DFT results

| Formula | Symmetry | System | Method | Remark | Energy of formation [eV per atom] | measured |
|---|---|---|---|---|---|---|
| ScHfPb intermetallic | #129 | - | HSE | doubtful: it includes the strain energy of another functional's geometry | -0.40 | - |
| WHf3S4Se4 | Cc | - | GGA-PBEsol | - | -1.15 | - |
| Nb2MoIr | P4/mmm | - | WC | doubtful: it includes the strain energy of another functional's geometry | -0.28 | - |
| Lu2SbO2 | #139 | - | r²SCAN | - | -2.91 | - |
| cesium copper carbide (CsCuC2) | #123 | - | r²SCAN | - | 0.17 | - |
| Co4Mo4SiGe3 | #215 | - | r²SCAN | doubtful: it includes the strain energy of another functional's geometry | -0.04 | - |
| Ag2PF8 | #12 | - | OFR2 | doubtful: it includes the strain energy of another functional's geometry | -1.85 | - |
| AlAg2BO4 | #82 | - | GGA-PBEsol | - | -1.68 | - |
| GaHg2AgSe2S2 | #1 | - | TM | doubtful: it includes the strain energy of another functional's geometry | -0.27 | - |
| Hg2SeTe | #156 | - | GGA-PBEsol | - | -0.13 | - |
| LiO | Fm-3m | - | MS2 | - | -0.83 | Li2O2 (P63/mmc): formation enthalpy = -151.2 kcal/mol, or -1.639 eV/atom (298 K) |
| C10H6F2AuI4N2 | #2 | - | rVV10 | - | -0.14 | - |
| InGa2B2Sb5 | R3m | - | MACE-MPA-0 (machine-learned potential) | - | 0.24 | - |
| Sn4S7Te | #156 | - | LDA | doubtful: it includes the strain energy of another functional's geometry | -0.17 | - |
| UCo2Ge2 | I4/mmm | - | GGA-PBEsol | - | -0.32 | - |
| scandium tin tantalum oxide (ScSn2TaO6) | #225 | - | r²SCAN | - | -2.42 | - |
| lithium hafnium iridium silicide (LiHfIrSi) | #216 | - | r²SCAN | - | -0.91 | - |
| lead cadmium zinc selenide (Pb2CdZnSe4) | #156 | - | LDA | doubtful: it includes the strain energy of another functional's geometry | -0.37 | - |
| CuW3 | Immm | - | GGA-PBEsol | - | 0.35 | - |
| titanium molybdenum rhenium sulfide (TiMoReS6) | #8 | - | r2SCAN+D3(BJ) | - | -1.07 | - |
| potassium copper bromide (K4CuBr5) | #160 | - | HSE | - | -1.50 | - |
| Cs2AgAuS2 | Ama2 | - | GGA-PBEsol | - | -0.65 | - |
| Sn4GePb3 | #156 | - | vdW-DF3-opt1 | doubtful: it includes the strain energy of another functional's geometry | 0.20 | - |
| Zn3CdSe3Te | #44 | - | PET-MAD-S 1.6+D3(BJ) (machine-learned potential) | - | -0.73 | - |
| ScRuZn5 intermetallic | #123 | - | PET-OMat-S (machine-learned potential) | - | -0.13 | - |
| CsK2Cu3C6 | C2/m | - | MACE-MPA-0 (machine-learned potential) | - | 0.22 | - |
| InAl2P2Bi | #44 | - | r²SCAN | - | -0.34 | - |
| BaPd2Ga | Pmmn | - | AM05 | doubtful: it includes the strain energy of another functional's geometry | -0.66 | - |
| Ru2PtPdNi4 | Pmm2 | - | LDA | doubtful: it includes the strain energy of another functional's geometry | 0.19 | - |
| Al7P2NSb4 | #160 | - | GGA-PBEsol | - | -0.14 | - |
| Na3BrI2 | #9 | P1-ordered, unlike-pair fraction 56% | PBEsol+D3(BJ) | doubtful: it includes the strain energy of another functional's geometry | -1.62 | - |
| sodium barium lanthanum bromide (NaBaLaBr6) | #143 | - | HSE | - | -2.24 | - |